DFT results

Within r2SCAN+rVV10//rev-vdW-DF2, the reaction Rh(CH2CHCH2)(CO)2* + H* → Rh(CO)2* + CH3CHCH2* on Rh(100) (remark: the same calculation in rev-vdW-DF2 missed its lab check; the saddle is only one stage's, and another may be higher; DFT didn't follow the whole path) is found to have an activation energy E_a (reference: reactants adsorbed separately) of 0.91 eV.